Simulation summary

Calculations on the actinium tungsten nitride AcWN3 [#161] with DD-RSH-CAM with spin-orbit coupling yield a calculated DD-RSH-CAM minimum direct gap minus fundamental gap of 0.12 eV.

Calculations on AgCu2AsS4 [#121] with the study of doping limits (r2SCAN, against HSE06's band edges) yield an n-type dopability limit below the conduction-band minimum (CBM) of 0.57 eV and a p-type pinning energy relative to the VBM of -0.79 eV.

Calculations on the (10-10) surface of W2Mo2C3 [P63/mmc] with r2SCAN yield a surface energy σ of 3.28 J m⁻².

With r2SCAN, we obtain for KMn2Fe8GaAs4 [P2/m] a calculated energy gap of 0.00 eV.

With r2SCAN, we obtain for the tantalum tin carbide Ta3SnC2 [#194] a shear modulus G of 101 GPa and a Young's modulus of elasticity of 264 GPa.

With r2SCAN, we obtain for Ti4Ta2C5 [C2/m] a formation energy per atom of -0.96 eV atom⁻¹.

Calculations on SrZnAs2 [P21/m] with r2SCAN+rVV10 yield a mean atomic volume of 23.0 Å³/atom.

Calculations on NaSr5Ni8Zn2Si2 [#164] with r2SCAN+rVV10 yield a theoretical density of 4.73 g/cm^3, a signed distance to the hull of all other phases (positive above) of 20 meV/atom, a cohesive energy of the solid of 3.78 eV atom⁻¹ and a density of states at the Fermi level of 0.55 per eV per atom.

Calculations on the (001) surface of CuTa2S4 [Pmn21] with r2SCAN yield a surface energy σ of 0.64 J m⁻².

With r2SCAN, we obtain for the zirconium manganese silicide ZrMnSi [#129] a mean atomic volume of 16.2 Å³/atom.

With r2SCAN+rVV10, we obtain for the calcium terbium platinum iodide CaTb6PtI12 [#148] (remark: 4f moments left out) a net magnetization of 0.00 Bohr magnetons per atom.

With r2SCAN, we obtain for LaRh2Al3 [P6/mmm] a theoretical density of 6.53 g/cm^3, a signed distance to the hull of all other phases (positive above) of 82 meV/atom, a cohesive energy of the solid of 5.13 eV atom⁻¹ and a density of states at the Fermi level of 0.55 per eV per atom.

Calculations on Sr3Lu2Si3O12 [#230] (site: Sr) with r2SCAN+U, at the ground state's structure yield a Ce(III) 5d level depth below E_C (est.) of 0.92 eV.

Calculations on In4SnSe2S6 [#160] with HSE06 yield a calculated energy gap of 0.88 eV.

Calculations on the calcium hafnium oxide CaHf15O31 [#1] with r2SCAN yield a stabilization energy due to electron self-trapping of 1.05 eV, an electron polaron level below the CBM of 2.21 eV and an E_CBM − E_level for an electron self-trapped on hafnium of 2.21 eV.

Calculations on LaScSeS2 [#62] with HSE06 yield a formation energy per atom of -2.24 eV atom⁻¹.

Calculations on GaAsSe3 [P3m1] with r2SCAN+rVV10 yield an interlayer sliding barrier of 1.40 meV/Å² and an interlayer slip barrier (harder-to-shear interface if there are two) of 1.71 meV/Å².

With r2SCAN+U (on a learned potential's structures, which DFT didn't relax again where its forces were small, with any size correction from that potential's own relaxations), we obtain for the aluminum molybdenum oxide AlMoO3 [#148] (ion: Cu, by: interstitial, directions: 1) a diffusion barrier of interstitial copper along the most favourable path of 2.83 eV.

With PET-MAD corrected by r2SCAN, by classical dynamics, we obtain for Y2TeO6 [P42/mnm] (temperature: 1600) a mean linear thermal expansion coefficient from 300 to 1600 K by molecular dynamics with a DFT-corrected potential of 4.2 ×10⁻⁶ K⁻¹.

Calculations on inverse spinel magnesium indium oxide [#74] with r2SCAN yield a bulk modulus of 156 GPa.

With r2SCAN+rVV10, we obtain for the cesium tantalum ruthenium sulfide CsTa8Ru4S2 [#63] a theoretical density of 11.21 g/cm^3, a signed distance to the hull of all other phases (positive above) of 187 meV/atom, a cohesive energy of the solid of 7.15 eV atom⁻¹ and a density of states at the Fermi level of 0.72 per eV per atom.

With r2SCAN, we obtain for the sodium copper molybdenum oxide Na15CuMo8O32 [#166] a formation energy per atom of -2.18 eV atom⁻¹.

With r2SCAN, we obtain for lanthanum monoxide [#156] a net magnetization of 0.00 Bohr magnetons per atom.

With r2SCAN+U, we obtain for the magnesium manganese oxide Mg13Mn14O42 [#148] a formation energy per atom of -2.30 eV atom⁻¹.